First-principles data

We ran SevenNet-l3i5 (machine-learned potential) on trigonal TlIn2P3 (space group P3m1) (uniaxial strain ∥ [1-100]: +3%) and found that its energy relative to the unstrained cell is 5.795 meV/atom and its uniaxial stress, positive in tension is 2.282 GPa. When monoclinic La2YLuO6 (space group Pm) ((100) in-plane biaxial strain of +1.6%) is calculated with PBE, the energy relative to the unstrained cell is 5.129 meV/atom and the mean in-plane stress, positive in tension is 3.322 GPa. When a two-dimensional structure of ZrSnTe4 (+1% in-plane biaxial strain) is calculated with MACE-MPA-0 (machine-learned potential), the energy relative to the unstrained cell is 1.351 meV/atom and the mean in-plane stress, positive in tension is 0.419 N/m. When Sr2HfTiO6 (space group Fm-3m) (+2% biaxial strain in the (001) plane, other dimensions held) is calculated with PBEsol (remark: doubtful), the energy relative to the unstrained cell is 12.79 meV/atom. When β-GaAlO3 ((010) in-plane biaxial strain of +1.2%) is calculated with PET-MAD-S 1.6 (machine-learned potential), the energy relative to the unstrained cell is 3.804 meV/atom and the mean in-plane stress, positive in tension is 5.086 GPa. When baddeleyite-type TiO2 (space group P2_1/c) ([001], [010] shear strain component = +4.5%) is calculated with PBE, the energy relative to the unstrained cell is 2.789 meV/atom and the shear stress is 1.953 GPa. When ZrAu4 (space group Pnma) (+1.12% shear strain between [100] and [010]) is calculated with MACE-MPA-0 (machine-learned potential), the energy relative to the unstrained cell is 0.231 meV/atom and the shear stress is 0.360 GPa. When orthorhombic TiNbGe2 (space group Cmmm) ([010], [001] shear strain component = +2.4%) is calculated with PET-OMat-S (machine-learned potential), the energy relative to the unstrained cell is 0.653 meV/atom and the shear stress is 0.467 GPa. When orthorhombic CoNi3Si8 (space group Pmmm) ((001) in-plane biaxial strain of -1%) is calculated with PET-OMAD-S (machine-learned potential), the energy relative to the unstrained cell is 2.343 meV/atom and the mean in-plane stress, positive in tension is -2.953 GPa. When orthorhombic FeCoNi (space group Amm2) ((001) in-plane biaxial strain of +3%) is calculated with PBEsol (remark: doubtful), the energy relative to the unstrained cell is 17.87 meV/atom. When vacancy-ordered double perovskite Cs2SnCl6 (uniaxial strain ∥ [001]: +1.6%) is calculated with PBEsol, the energy relative to the unstrained cell is 0.227 meV/atom and the uniaxial stress, positive in tension is 0.196 GPa. When tetragonal Ba2TiTaO6 (space group P4/mmm) (uniaxial strain ∥ [001]: +2.4%) is calculated with PET-OMat-S (machine-learned potential), the energy relative to the unstrained cell is 4.694 meV/atom and the uniaxial stress, positive in tension is 4.410 GPa.